First-principles data

[DFT (PBEsol)] V2AlC MAX phase (P63/mmc), (11-20) surface, 4.3 Å film: surface formation energy = 2.99 J/m²
[PET-OMAD-S (machine-learned potential)] (010)-oriented orthorhombic PtSi surface, slab thickness = 7.2 Å: surface formation energy = 1.70 J/m²